Calculations on Nb5W2 in R-3m with PET-MAD-S 1.6 (machine-learned potential) yield an energy of formation of -0.02 eV per atom.
With HSE06 hybrid DFT, we obtain for SrCd4Ge3 in P4/mmm a volume of 23.9 Å³ per atom.
Calculations on As4Te3 in R-3m with TASK yield a density of states within about 0.2 eV of the Fermi level of 0.065 states/eV per atom.
With DFT-LDA, we obtain for triclinic InGaV2O8 in P-1 (remark: doubtful: it includes the strain energy of another functional's geometry) an energy of formation of -2.39 eV per atom.
Calculations on Sr2Cu3O5 in Cmmm (-1.6% uniaxial strain along [100]) with SevenNet-0 (machine-learned potential) yield an energy relative to the unstrained cell of 1.849 meV/atom and a uniaxial stress, positive in tension of -2.755 GPa.
With HSE06 hybrid DFT, we obtain for LaPt3 in Pm-3m a computed band gap of 0.00 eV.
Calculations on stishovite (SiO2) with HSE06+BSE yield a refractive index at 589 nm with excitons of 1.812. Measurements on it find a refractive index of 1.799 (stishovite, at 589 nm, single value).
With DFT (PBEsol), we obtain for rhombohedral Mg2Sc3AlO8 in R-3m a volume of 11.3 Å³ per atom.
Calculations on tetragonal LuGaSn2 in P4/nmm with HISS+SOC yield a computed band gap of 0.00 eV.
With ωB97X, we obtain for rhombohedral Ga3Al4P6As in R3m (remark: doubtful: the result may have an error that comes from the set-up or the analysis) a computed band gap of 10.38 eV.
With rev-vdW-DF2, we obtain for SnGeSSe in P21/m (-1% biaxial strain in the (001) plane) an energy relative to the unstrained cell of 1.606 meV/atom and a mean in-plane stress, positive in tension of -0.961 GPa.
With r2SCAN meta-GGA, we obtain for monoclinic SnPt3Te8 in P2/m ((010) plane strained biaxially by -1.5%) a longest distance from Sn to its first shell of neighbours of 2.940 Å and a strain normal to the (010) plane of 0.759 %.
Calculations on orthorhombic Sc4P2SbAsO16 in Immm ([010] axis strained uniaxially by +1.2%) with SevenNet-l3i5 (machine-learned potential) yield a volume of 10.7 Å³ per atom.
Calculations on trigonal GeSiC in P-3m1 ((0001) plane strained biaxially by -3.6%) with r²SCAN+rVV10 yield a density of states within about 0.2 eV of the Fermi level of 0.155 states/eV per atom, an energy relative to the unstrained cell of 45.90 meV/atom and a mean in-plane stress, positive in tension of -14.65 GPa.
Calculations on CrHfCN in I-4m2 with PBEsol+DMFT yield a largest lasting moment of a d shell in the paramagnet of 2.854 μB and a largest instantaneous moment of a d shell of 3.149 μB.
With DFT (PBEsol), we obtain for ZrTaSi in P-62m an energy of formation of -0.70 eV per atom.